ωB97X-D3(BJ) predicts that the protolysis of Rh(MeCp)(C6H8) with CH3OH in the gas phase, yielding Rh(CH3O)(C6H8) + MeCpH (MeCpH: 1-methylcyclopentadiene, chd: 1,3-cyclohexadiene) has a length of the reacting Rh–C bond in the first reactant of 2.20 Å, a MBO(Rh–C) for the reacting bond in the first reactant of 1.85, a net charge on the Rh atom in reactant 1 by Hirshfeld partitioning of 0.33 e, a bond distance d(H–O) (reactant 2, reacting bond) of 0.96 Å and a H–O Mayer bond order in the second reactant (reacting bond) of 0.98.